DFT results

Compound & Space group & Case & Functional & Result \\
\hline
M-fergusonite NbLuO$_4$ & - & fluorine at an interstitial site ($\mathrm{F_{i}}$) & the study of a defect (r2SCAN, against HSE06's band edges) & defect formation enthalpy at mid-gap E$_F$ under the growth conditions most favourable to the defect 1.85 eV; formation energy of interstitial F at mid-gap, referenced to elemental F -1.08 eV \\
Y3Ga5O12 & Ia-3d & interstitial C & r2SCAN, against HSE06's band edges & acceptor ionisation energy (E$_A$ − E$_V$) 3.79 eV; ionisation energy of the defect's deepest level with respect to the closer band edge 2.48 eV \\
MgCu$_2$SiSe$_4$ & I$\bar{4}$2m & - & r2SCAN & net magnetization 0.00 μB/atom \\
ZnCo$_2$Zr$_2$ & Immm & (112) surface & RPBE & adsorption energy of intact N$_2$ (RPBE) -0.87 eV \\